HSE gives interstitial oxygen near the interface between amorphous La₂O₃ and the underlying amorphous SiO₂ (5.3 Å into the amorphous La2O3 from interface 1, bonded to 3 La + 1 O at charge +2, bonded to 4 La at charge -2) (remark: one site in one model; includes a wider rearrangement of the stack; the defect moves or rebonds away from this site; this method missed its lab check) a trap energy ET − EV for the 0/-2 transition, with respect to the a-La₂O₃ valence band of 1.60 eV, a (0/-2) charge transition level below the CBM of amorphous La₂O₃ of 3.12 eV, a trap energy ET − EV for the 0/-2 transition, with respect to the a-SiO₂ valence band of 3.75 eV and a (0/-2) charge transition level below the CBM of amorphous SiO₂ of 3.72 eV. HISS predicts that an O vacancy near the interface of amorphous La2O3 on amorphous HfO2 (3.2 Å into the amorphous HfO2 from interface 1, at a site bonded to 4 Hf) (remark: one site in one model; a metastable level in HSE06; the glass itself may hold the carrier; the defect moves or rebonds away from this site; not converged with the cell's size; a lower structure may be missing; the same calculation in HSE06 missed its lab check) has a trap energy ET − EV for the +2/+1 transition, with respect to the a-La₂O₃ valence band of 5.13 eV.